Computed values

With DFT (PBEsol), we obtain for SrAl4O7 (C2/c) a ΔHf of -3.08 eV/atom.
Calculations on Nb4VTl (Amm2) with PET-OMat-S (machine-learned potential) yield a ΔHf of 0.16 eV/atom.
Calculations on CdAl4As4Se(11-20) (R3m) (4.0 Å thick film) with DFT (PBEsol) yield a surface formation energy of 0.57 J/m2.
With HSE06 hybrid DFT, we obtain for the (010) surface of Sr3In4Al2 (C2/m) (7.3 Å film) a vacuum work function of 3.53 eV.
With r2SCAN meta-GGA, we obtain for a neutral oxygen interstitial defect in Sc2HfIr9 (P4/mmm) (24-atom supercell, referenced to the pure elements) an E_f of -0.31 eV.
With r2SCAN meta-GGA, we obtain for selenium incorporated on the phosphorus sublattice in Sc8P3S4O (R-3m) (1-in-6 replacement) an energy of substitution of 0.13 eV.
With TM, we obtain for a sheet of ZnPS3 (P-1) (1 layer) a conduction band minimum below the vacuum level of 3.13 eV.
Calculations on Zn4CuAg3 (R-3m) with optPBE-vdW yield an average volume per atom of 15.9 Å³/atom.
With r2SCAN meta-GGA, we obtain for Sr2MnO3F(100) (P4/nmm) (3.8 Å thick film) (remark: not the ground state) an ionization potential (IP) of 3.84 eV.
With r2SCAN meta-GGA, we obtain for a neutral lithium vacancy in LiBaP (P-6m2) (54-atom host supercell) a mean radial displacement of the defect's first coordination shell (positive outward) of 0.166 Å and a maximum displacement of a host atom from its unrelaxed position of 0.166 Å.
With HSE06 hybrid DFT, we obtain for a neutral C interstitial in MgSc2Mn (P4/mmm) (32-atom cell) an electronic density of states near the Fermi level (within about 0.4 eV) of 0.552 states/eV per atom, a spin polarization P close to the Fermi level of -15.18 %, a net spin magnetisation per cell of 23.84 μB and a highest spin magnetic moment among all atomic sites of 3.841 μB.
Calculations on LaIr3Rh2 (Cmmm) with optPBE-vdW yield an electronic density of states near the Fermi level (within about 0.4 eV) of 1.205 states/eV per atom.
With r²SCAN+rVV10, we obtain for nickel incorporated on the copper sublattice (site 2 of 3) in AgCu (R-3m) (dopant: Ni, 6.67%) an electronic density of states near the Fermi level (within about 0.4 eV) of 0.304 states/eV per atom.
Calculations on SrPbSe2(110) (P4/mmm) (15.4 Å thick film) with r2SCAN meta-GGA yield a computed minimum vertical band gap of 1.267 eV.
With HSE06 hybrid DFT, we obtain for lutetium incorporated on the strontium sublattice in SrMgSe2 (R-3m) (1-in-7 replacement) a computed maximum gap around the Fermi energy of 3.037 eV and a computed E_gap (HOMO-LUMO) of 0.000 eV.
With r2SCAN meta-GGA, we obtain for a neutral chlorine vacancy in a sheet of CdCl2 (36-atom host supercell) (remark: doubtful) a conduction band minimum below the vacuum level of 4.84 eV.